Simulation summary

r2SCAN run on In5NAs4 [R3m] (remark: doubtful: it includes the strain energy of another functional's geometry) finished: ΔEf = -0.17 eV per atom
PBEsol run on lautite (CuAsS), (010) surface plane, 3.8 Å thick layer finished: mean nearest-neighbour (NN) spacing = 2.209 Å, film thickness t from the outermost nuclear positions = 2.115 Å, shortest interatomic distance d_min = 2.189 Å
PBE run on Ga3Cs [No. 119] finished: ΔEf = -0.16 eV per atom
PBEsol run on ZnLi3Ag4 [No. 229] finished: average volume per atom = 14.9 Å^3/atom
LDA run on Ge2SiN4 [No. 160], Cr substituting for Ge (4-fold site), 1 of 8 replaced finished: net spin magnetization integrated over the cell = 2 μB, highest spin magnetic moment among all atomic sites = 1.721 μB
r2SCAN run on wurtzite MgSe(11-20) surface, 8.4 Å thick layer finished: ionisation energy = 6.60 eV
PET-MAD-S 1.6 (machine-learned potential) run on AlGa4In2Sb7 [No. 160] finished: arithmetic mean of the Voigt and Reuss shear moduli = 24.89 GPa, Young's modulus E in the Hill approximation = 63.29 GPa, second-order elastic constant C11 = 83.48 GPa, second-order elastic constant C12 = 28.96 GPa, second-order elastic constant C13 = 24.30 GPa, second-order elastic constant C33 = 93.26 GPa
r2SCAN+D3(BJ) run on Hf3SSe5 [No. 146] finished: hole effective mass (harmonic mean over directions) = 0.348 m0
PBEsol run on Cd3SSeTe(010) surface [No. 44], 4.4 Å thick layer finished: CBM depth below vacuum = 3.86 eV
PBE+D3(BJ) run on BiSbAs2SeTe5 [No. 8] finished: energy of mixing ΔE_mix (reference states: BiSb3SeTe5 and BiAs3SeTe5, both in space group Cm) = 17.96 meV atom⁻¹
SevenNet-l3i5 (machine-learned potential) run on LiNa2N3O6 [No. 44] finished: average volume per atom = 12.8 Å^3/atom
PBE run on HfTiO4 [C2/m], (100) surface, 10.1 Å film finished: CBM depth below vacuum = 3.65 eV
PBE run on Ti5Se4 [No. 87], neutral native Se interstitial, 27-atom simulation cell finished: electronic density of states near the Fermi level (within about 0.4 eV) = 0.737 states/eV per atom
PBEsol run on BP [No. 194], two-dimensional (2D) nanosheet, 1L nanosheet finished: CBM depth below vacuum = 4.31 eV
LDA run on Ni3S4 [I41/amd], Ga substituting for Ni (6-fold site), 1 in 12 finished: electronic density of states near the Fermi level (within about 0.4 eV) = 0.569 states/eV per atom
PBE run on layered CoLiO2(11-20) surface [No. 166], 7.1 Å thick layer finished: vacuum work function = 4.37 eV [experiment: CoLiO2 (R-3m): work function = 4.36 eV (p-type)]
r2SCAN+D3(BJ) run on WSnO4 [No. 109] finished: electronic density of states near the Fermi level (within about 0.4 eV) = 0.500 states/eV per atom
PBE+D3(BJ) run on HfTiS2Se2 [Pm], Bi substituting for Se (next to 1 Hf and 2 Ti), 1 in 8 finished: electronic density of states near the Fermi level (within about 0.4 eV) = 0.409 states/eV per atom
r2SCAN run on Fe [Fm-3m], (111) surface, 9.8 Å film (remark: doubtful) finished: vacuum work function = 5.23 eV [experiment: Fe (bcc, Im-3m): work function = 4.81 eV (single crystal, (111) face, photoemission)]
PBE run on CuPt-ordered AlGaAs2(11-20) surface [No. 160], 8.1 Å thick layer finished: ionisation energy = 5.18 eV
PBEsol run on AlIn3P4(11-20) surface [No. 156], 6.1 Å thick layer finished: mean nearest-neighbour (NN) spacing = 2.453 Å, film thickness t from the outermost nuclear positions = 4.606 Å, shortest interatomic distance d_min = 2.312 Å
PBEsol run on BaNiS2 [P4/nmm], Al substituting for Ni, 25% Al (remark: doubtful) finished: net spin magnetization integrated over the cell = 1.077 μB, highest spin magnetic moment among all atomic sites = 0.250 μB
PET-OMat-S (machine-learned potential) run on Na6AsPS8 [No. 81], neutral As-on-S antisite defect (next to 1 P), 32-atom supercell, elemental reference states finished: energy of formation = 2.29 eV
r2SCAN run on Mg2GeSiN4 [No. 4] finished: mean Mg–neighbor distance (4 nearest neighbors) = 2.086 Å